At the r2SCAN meta-GGA level, Sr6Ca2Mg (space group P4_2/mnm) shows a magnetic moment of 0.04 μB/atom.
According to r2SCAN meta-GGA, Ce5Am3N8 (space group R-3m) has a magnetic moment of 0.00 μB/atom.
At the r2SCAN+rVV10 level, Tl5Rh2Cl12 (space group C2/m) shows a magnetic moment of 0.00 μB/atom.
At the r2SCAN meta-GGA level, K3NaOs2O9 (space group P63/mmc) shows a magnetic moment of 0.00 μB/atom.
At the r2SCAN meta-GGA level, WCr4 (space group I4/m) shows a magnetic moment of 0.00 μB/atom.
At the r2SCAN meta-GGA level, NaBa5Pd2 (space group Immm) shows a magnetic moment of 0.06 μB/atom.
At the r2SCAN+rVV10 level, NiAs-type manganese monotelluride shows a magnetic moment of 0.00 μB/atom.
At the r2SCAN+U level, LiBaPuBr6 (space group P-31c) shows a magnetic moment of 0.56 μB/atom.